DFT results

With phonons at Γ and the response to a field (r2SCAN), we obtain for Be2CdSe3 in Cc a static permittivity, as AMSET was given it of 9.0 and a polar phonon's effective energy of 37 meV. Calculations on Ag2ZrF7 in Cmcm with PBE0 yield a largest atomic moment of 0.68 μB, a magnetisation of 0.00 T and a lead of parallel spins over the best other order of -4 meV per magnetic atom. Calculations on O8Pt4Rb in R-3m with hybrid DFT (HSE06) yield a computed band gap of 0.0 eV. With hybrid DFT (HSE06), we obtain for MnO4Sb in P21/c a computed least direct gap of 2.17 eV and a computed band gap with spin-orbit coupling of 1.83 eV. Calculations on Cu2Si3Y2 in Cmcm with DFT (r2SCAN) yield a formation energy of -0.7 eV per atom. With hybrid DFT (HSE06), we obtain for BiNaTe2 in R-3m a computed band gap of 1.6 eV. Calculations on CdLi2MgP2 in P-4m2 with hybrid DFT (HSE06) yield a formation energy of -0.7 eV per atom. With DD-RSH-CAM, we obtain for K2AlF5 in P4/mmm a computed band gap of 13.7 eV. With r2SCAN+U, we obtain for double perovskite Ca2MnO6Re a shear modulus of 66 GPa and a Young's modulus of 170 GPa. Calculations on In3AlSb4 in P-43m with G0W0 from r2SCAN yield an electrons' onset of fast impact ionisation by G0W0 of 4.57 eV, a computed band gap by G0W0, as the ionisation rates use it of 0.81 eV, a holes' onset of fast impact ionisation by G0W0 of 3.7 eV and a lifetime of electrons 15 eV above the conduction bottom by G0W0 of 0.45 fs. With DFT (r2SCAN), we obtain for S8Sc4Ti in R-3m a density of 3.01 g/cm³, an energy above competing phases of 127 meV/atom, a cohesive energy of 5.31 eV/atom and a states at Fermi level of 0.06 per eV per atom. With DFT (r2SCAN), we obtain for As2MgMn2 in P-3m1 a share of the positive part of the expansion at 300 K that modes with a negative Grüneisen parameter cancel, by r2SCAN of 0.00 %. With Boltzmann equation in r2SCAN, we obtain for Na2Ti3O7-type Li2O7Ti3 a share of the lattice thermal conductivity that is tunnelling between modes at 300 K by the Boltzmann equation in r2SCAN of 16.87 %, a ratio of the best direction's lattice thermal conductivity to the worst's at 300 K by the Boltzmann equation in r2SCAN of 3.17, a lattice thermal conductivity in r2SCAN at 300 K in the worst direction of 2.16 W/(m K), a mean width of the phonons, as a share of their frequency, at 300 K by the Boltzmann equation in r2SCAN of 3.31 % and a mean lattice thermal conductivity at 300 K by the Boltzmann equation in r2SCAN of 4.72 W/(m K). Calculations on the (221) A15 IrMo3 surface with DFT (r2SCAN) yield a surface energy of 3.1 J/m². With isotropic Eliashberg theory in r2SCAN, we obtain for fcc Al a superconducting temperature by isotropic Eliashberg theory of 0.3 K. Measurements on it find a superconducting temperature of 1.19 K (zero field). Calculations on SrMgB2O5 in P21/c with DFT (r2SCAN) (remark: without LO-TO splitting) yield a highest zone-center phonon of 1440 cm⁻¹.